Simulation summary

rhombohedral BaSb2Th (R-3m), (11-20) face, 11.5 Å film / r2SCAN+SOC (remark: doubtful: it includes the strain energy of another functional's geometry) / surface energy 0.87 J/m2